{"compound": "MnP-type RhSi", "method": "r2SCAN", "mean Bader basin volume V_Bader of Rh [Å3]": 16.5, "mean Bader basin volume V_Bader of Si [Å3]": 10.8}
{"compound": "Cu3Au2Ga", "space_group": "Cmmm, no. 65", "method": "r2SCAN", "Cu 3d PDOS at EF (states/eV/Cu atom)": 0.11, "Au 5d PDOS at EF (states/eV/Au atom)": 0.087, "Ga 4s PDOS at EF (states/eV/Ga atom)": 0.12, "Ga 4p PDOS at EF (states/eV/Ga atom)": 0.43}
{"compound": "ZrTi4Ni2", "space_group": "Cmmm", "method": "r2SCAN", "formation energy [eV atom⁻¹]": -0.17}
{"compound": "RbMoCl6", "space_group": "C2/c, no. 15", "method": "r2SCAN+U+rVV10", "V/N [Å^3/atom]": 26.0}